According to r²SCAN, NaMg4As3 (R-3m) has a magnetic moment of 0.00 Bohr magnetons per atom. According to r²SCAN+rVV10, NaAuSe2 (P21/c) has a magnetic moment of 0.00 Bohr magnetons per atom. According to r²SCAN, CsTcH8 (Cc) has a magnetic moment of 0.00 Bohr magnetons per atom. At the r²SCAN level, MgZrNi (P4/mbm) shows a magnetic moment of 0.00 Bohr magnetons per atom. At the r²SCAN level, Sr(O2)2 (I4/mcm, No. 140) shows a magnetic moment of 0.00 Bohr magnetons per atom. According to r²SCAN+rVV10, K4GaF5 (P1) has a magnetic moment of 0.00 Bohr magnetons per atom. According to r²SCAN+U, Na7Cr2Cl11 (C2, No. 5) (remark: the magnetic order is undecided) has a magnetic moment of 0.40 Bohr magnetons per atom. According to HSE, KCuO (I4/mmm, No. 139) has a magnetic moment of 0.00 Bohr magnetons per atom. At the r²SCAN+rVV10 level, (H3O)AlF4 (P21) shows a magnetic moment of 0.00 Bohr magnetons per atom. According to r²SCAN, CeMg8Ni (Immm, No. 71) has a magnetic moment of 0.10 Bohr magnetons per atom. According to r²SCAN, CoAsS (Pmn21, No. 31) has a magnetic moment of 0.00 Bohr magnetons per atom. According to r²SCAN, LiMgH2(BH4) (P-42m, No. 111) has a magnetic moment of 0.00 Bohr magnetons per atom. At the r²SCAN+rVV10 level, TaTcO4Cl4 (Cmm2, No. 35) shows a magnetic moment of 0.00 Bohr magnetons per atom. According to r²SCAN+rVV10, KVSe2 (Immm) has a magnetic moment of 0.00 Bohr magnetons per atom. According to r²SCAN, Ba2MgH6 (P-3m1, No. 164) has a magnetic moment of 0.00 Bohr magnetons per atom. At the r²SCAN level, LaSbOSe2 (P2/c, No. 13) shows a magnetic moment of 0.00 Bohr magnetons per atom.